At the r²SCAN+rVV10 level, CrPSeS₃ [C2/m, #12] (at 600 K) shows a median mean free path Λ of thermal energy carriers of 35 nm, a median group velocity of heat-carrying phonons of 2.6 km s⁻¹ and a median relaxation time of heat-carrying phonons of 12 ps.